Calculated properties

ωB97X-D3(BJ) predicts that gaseous NF2Br⁺ (doublet, cation of: bromodifluoroamine) has a N-F distance (center to ligand) of 1.297 Å, a N-Br distance of 1.806 Å, a Br-N-F angle of 119 degrees and a F-N-F angle of 110 degrees. ωB97X-D3(BJ) predicts that gaseous NF2⁻ (singlet, anion of: nitrogen difluoride) has a N-F distance (center to ligand) of 1.480 Å and a F-N-F angle of 100 degrees.